| crystal | system | theory | remark | contribution of the assigned motion to the band [%] |
|---|---|---|---|---|
| α-cristobalite SiO2(101) with 4.9 single silanols per nm² | band of the rock of CH3 bonded to C (mixed with the C-C stretch of CH3 bonded to C; 2 modes per cell) at the reacting site after the step O-SiMe3* + SiH2(NEt2)2 → O-SiH2(NEt2)* + SiMe3(NEt2) (earlier: SiMe3(NMe2) binds at O-H and loses NMe2 as HNMe2), 1.6 nm² cell | r²SCAN+rVV10 | the product may have lower forms | 46 |
| Ir(111) (clean) | band of the bend of CH bonded to two C and Pt (mixed with the C-C stretch of CH bonded to two C and Pt; the 2nd highest in wavenumber of 4 such; one mode per cell) at the reacting site after the step Pt(MeCp)Me3 → C9H15Pt* + H* (Pt(MeCp)Me3 dissociates at a C-H bond of the ring's methyl), 1.0 nm² cell | r²SCAN+rVV10 | the product may have lower forms | 70 |
| hydroxylated cubic bixbyite Y$_2$O$_3$(111) at a bridging OH coverage of 3.1 per nm² | band of the rock of CH3 bonded to Si (the highest in wavenumber of 3 such; 3 modes per cell) at the reacting site after the step O-H* + SiMe3(NMe2) → O-SiMe3* + HNMe2, 1.9 nm² cell | r²SCAN+rVV10 | the product may have lower forms | 76 |
| anatase TiO$_2$(001) surface carrying 4.7 terminal OH groups per nm² | band of the bend of OH bonded to Ti (mixed with the torsion of OH bonded to Ti; the highest in wavenumber of 4 such; 2 modes per cell), 1.3 nm² cell | r²SCAN+rVV10 | the real surface's full reconstruction is left out | 65 |
| bare AlN(10-10) | band of the torsion of CH3 bonded to N (mixed with the motion of the slab's own bonds; 5 modes per cell) at the reacting site after the step Hf(NMe2)4 → Hf(NMe2)3* + NMe2*, 0.9 nm² cell | r²SCAN+rVV10 | the product may have lower forms; less sure, as it couples to atoms that were held | 46 |
| Mo(110) (clean) | band of the rock of CH2 bonded to two Mo and O (mixed with the twist of CH2 bonded to two Mo and O; one mode per cell) at the reacting site after the step OMe* → H2C=O* + H* (earlier: OMe is adsorbed alone), 1.1 nm² cell | r²SCAN+rVV10 | the product may have lower forms | 73 |
| hydroxylated (001) surface of monoclinic HfO$_2$ with 7.6 bridging OH groups per nm² | band of the antisymmetric Hf-O stretch of O bonded to two Hf and Mo (mixed with the Hf-O stretch of O bonded to two Hf and Mo; antisymmetric Mo-O stretch of O bonded to two Hf and Mo; the lower in wavenumber of 2 such; one mode per cell) at the reacting site after the step O-H* + O-MoO2Cl* → (O)2MoO2* + HCl (earlier: MoO2Cl2 binds at O-H and loses Cl as HCl), 1.1 nm² cell | r²SCAN+rVV10 | the product may have lower forms; less sure, as it couples to atoms that were held | 35 |
| clean Si(001)-2×1 | band of the bend of SiH bonded to C and two Si (mixed with the C-Si stretch of SiH bonded to C and two Cl; skeletal bend at C bonded to four Si; the higher in wavenumber of 2 such; one mode per cell) at the reacting site after the step SiH2Cl2(g) → SiHCl2* + H* (at the two atoms of one dimer (bare Si and bare C)), 2.4 nm² cell | r²SCAN+rVV10 | the product may have lower forms | 50 |